First-principles data

compound	symmetry	functional	remark	result
rhombohedral Li5Ir2GaSi2	R-3m	r²SCAN	-	energy of formation -0.48 eV/atom
hexagonal YNiSi	P63/mmc	r2SCAN, for the best-conducting or the mean polarisation	above a zero of ε1 at 2.94 eV that is too damped to count	energy of the lowest plasmon for the best-conducting or the mean polarisation 15.85 eV
orthorhombic Cs2PdSe2	Cmc21	r2SCAN+rVV10	-	density 5.37 g/cm³; energy above competing phases 34 meV/atom; cohesive energy 3.32 eV/atom
Nb5GaSb2	I4/mcm	PBEsol, at 300 K with vibrations	-	volume at 300 K with vibrations by PBEsol 17.99 Å³ per atom